{"formula": "tetragonal Y₂Sc₂Sn₂N", "sg": "I4/mmm", "xc": "DFT-r2SCAN", "log moment slope with log volume": 0.38, "hydrostatic bulk modulus [GPa]": 85.9}
{"formula": "monoclinic Gd₃Al₄CmO₁₂", "sg": "Pm", "xc": "DFT-r2SCAN", "mean Bader charge (Gd) [e]": 2.16, "mean Bader charge (Al) [e]": 2.59, "mean Bader charge (Cm) [e]": 2.11, "mean Bader charge (O) [e]": -1.58}
{"formula": "monoclinic PtAuSb", "sg": "C2/m", "xc": "DFT-r2SCAN", "mean Bader basin volume (Pt) [Å³]": 20.0, "mean Bader basin volume (Au) [Å³]": 19.8, "mean Bader basin volume (Sb) [Å³]": 19.1}
{"formula": "orthorhombic CdBeSe₂", "sg": "Pmc2₁", "xc": "DFT-r2SCAN", "bulk modulus [GPa]": 62}
{"formula": "orthorhombic CsLiThSe₃", "sg": "Cmcm", "xc": "r2SCAN+rVV10", "electrons per atom (filled shells, Cs 5p)": 6.0, "band centre from the valence band top (filled shells, Cs 5p) [eV]": -7.38, "electrons per atom (filled shells, Th 6d)": 2.3, "electrons per atom (filled shells, Th 5f)": 0.6, "band centre from the valence band top (filled shells, Th 5f) [eV]": -0.67, "electrons per atom (filled shells, Se 4p)": 4.8}
{"formula": "tetragonal Sc₄Ni₅Al", "sg": "P4/mmm", "xc": "DFT-r2SCAN", "remark": "metallic, and in good metals electrons carry most of the heat", "bulk over shear modulus": 2.47, "longitudinal sound speed [km/s]": 5.83, "transverse sound speed [km/s]": 2.99, "mean sound speed [km/s]": 3.35, "Debye temperature [K]": 406, "minimum lattice thermal conductivity [W/(m K)]": 1.1}
{"formula": "rhombohedral Sc₂Al₃Ge", "sg": "R-3m", "xc": "DFT-r2SCAN", "mean Bader basin volume (Sc) [Å³]": 12.9, "mean Bader basin volume (Al) [Å³]": 17.4, "mean Bader basin volume (Ge) [Å³]": 27.9}
{"formula": "orthorhombic CsK₄Br₅", "sg": "Immm", "xc": "r2SCAN+rVV10", "hole mass (along b) [m_e]": 0.91, "hole mass (along a) [m_e]": 6.9, "hole mass (along c) [m_e]": 8.6}
{"formula": "monoclinic Ca₈CuSn₂", "sg": "C2/m", "xc": "DFT-r2SCAN", "formation energy [eV/atom]": -0.38}
{"formula": "monoclinic CaY₄S₄", "sg": "C2/m", "xc": "DFT-r2SCAN", "absorption of a small sphere in water (400 to 700 nm) [μm²/μm³]": 41, "absorption of a small sphere in water (700 to 1350 nm) [μm²/μm³]": 8.3}
{"formula": "orthorhombic Au₃Al", "sg": "Immm", "xc": "DFT-r2SCAN", "permittivity at 633 nm (ε1)": -13, "permittivity at 633 nm (ε2)": 16}
{"formula": "Rb2LaCeS4", "sg": "P2/m", "xc": "r2SCAN+rVV10", "magnetic moment [μB/atom]": 0.12}
{"formula": "MnFeAs", "sg": "P-62m", "xc": "DFT-r2SCAN", "elastic constant (C11) [GPa]": 157, "elastic constant (C12) [GPa]": 54.1, "elastic constant (C13) [GPa]": 52.0, "elastic constant (C33) [GPa]": 131, "elastic constant (C44) [GPa]": 46.2}
{"formula": "cubic Y₃Ni₆Ge₂", "sg": "Im-3m", "xc": "DFT-r2SCAN", "states at the Fermi level per eV per atom of its element (Y 4d)": 0.20, "states at the Fermi level per eV per atom of its element (Ni 3d)": 0.30, "states at the Fermi level per eV per atom of its element (Ge 4s)": 0.007, "states at the Fermi level per eV per atom of its element (Ge 4p)": 0.31}
{"formula": "TiV6Mn2", "sg": "C2/m", "xc": "DFT-r2SCAN", "resistivity times mean free path along worst axis [×10⁻¹⁶ Ω m²]": 13.9}
{"formula": "tetragonal Sr₂Pd₃Bi₄", "sg": "I4/mmm", "xc": "r2SCAN+rVV10", "reflectance (450 nm) [%]": 33, "reflectance (550 nm) [%]": 47, "reflectance (633 nm) [%]": 60, "reflectance (650 nm) [%]": 61}
{"formula": "TiIr2Zn", "sg": "Fm-3m", "xc": "DFT-r2SCAN", "colour CIELAB (L*)": 79, "colour CIELAB (a*)": 3, "colour CIELAB (b*)": 8, "colour CIELAB (C*)": 8}
{"formula": "tetragonal Sc₅Ru₄Al", "sg": "P4/mmm", "xc": "DFT-r2SCAN", "reflectance (450 nm) [%]": 42, "reflectance (550 nm) [%]": 45, "reflectance (633 nm) [%]": 41, "reflectance (650 nm) [%]": 40}
{"formula": "tetragonal Mg₄Hf", "sg": "I4/mmm", "xc": "DFT-r2SCAN", "volume [Å³/atom]": 22.0}
{"formula": "monoclinic CaBi₂RuO₈", "sg": "P2/m", "xc": "DFT-r2SCAN", "nearest neighbours (Ru–O) [Å]": 1.95, "nearest neighbours (Bi–O) [Å]": 2.13, "nearest neighbours (Ca–O) [Å]": 2.23}
{"formula": "monoclinic AgAu₄In", "sg": "C2/m", "xc": "DFT-HSE06", "calculated band gap [eV]": 0.00}
{"formula": "rhombohedral Y₄Ru₂Pd", "sg": "R-3m", "xc": "DFT-r2SCAN", "mean Bader basin volume (Y) [Å³]": 16.8, "mean Bader basin volume (Ru) [Å³]": 33.2, "mean Bader basin volume (Pd) [Å³]": 24.1}
{"formula": "orthorhombic TlLu₂F₇", "sg": "Cmmm", "xc": "DFT-r2SCAN", "energy above hull [meV/atom]": 21, "cohesive energy [eV/atom]": 5.59, "density [g/cm³]": 6.98, "formation energy with spin-orbit coupling [eV/atom]": -3.871}
{"formula": "monoclinic La₆NiOs₂Br₃", "sg": "C2/m", "xc": "r2SCAN+rVV10", "mean interband ε2 from 800 to 2500 nm": 13}
{"formula": "KNaFe2I8", "sg": "C2/m", "xc": "r2SCAN+U+rVV10", "quadrupole coupling size (Na) [MHz]": 0.333, "highest NQR line (Na) [MHz]": 0.188, "field gradient Vzz (Fe) [×10²¹ V/m²]": -1.72, "field gradient's asymmetry (Fe)": 0.02}
{"formula": "trigonal LaAuZnP₂", "sg": "P3m1", "xc": "DFT-r2SCAN", "mean Bader basin volume (La) [Å³]": 21.0, "mean Bader basin volume (Au) [Å³]": 22.8, "mean Bader basin volume (Zn) [Å³]": 14.5, "mean Bader basin volume (P) [Å³]": 22.9}
{"formula": "monoclinic CsTl₂VBr₈", "sg": "P2/m", "xc": "r2SCAN+rVV10", "formation energy [eV/atom]": -1.03}
{"formula": "Cr5Mn", "sg": "Cmmm", "xc": "DFT-r2SCAN", "nearest neighbours (Cr–Cr) [Å]": 2.58, "nearest neighbours (Cr–Mn) [Å]": 2.59}
{"formula": "Sc2Ni3Si5", "sg": "Ibam", "xc": "DFT-r2SCAN", "elastic constant (C44) [GPa]": 94.4, "elastic constant (C55) [GPa]": 63.5, "elastic constant (C66) [GPa]": 87.5}
{"formula": "triclinic TlAg₂AuBr₈", "sg": "P-1", "xc": "r2SCAN+rVV10", "electrons per atom (filled shells, Tl 6s)": 1.2, "band centre from the valence band top (filled shells, Tl 6s) [eV]": -6.05, "electrons per atom (filled shells, Tl 6p)": 1.4, "electrons per atom (filled shells, Ag 4d)": 9.9, "band centre from the valence band top (filled shells, Ag 4d) [eV]": -2.04, "electrons per atom (filled shells, Au 5d)": 9.2}
{"formula": "trigonal Au₂ZnGa₂", "sg": "P-3m1", "xc": "DFT-r2SCAN", "volume [Å³/atom]": 17.8}
{"formula": "fluorite AmO₂", "xc": "DFT-r2SCAN", "site moments (Am) [μB]": 4.87, "site moments (O) [μB]": -0.18}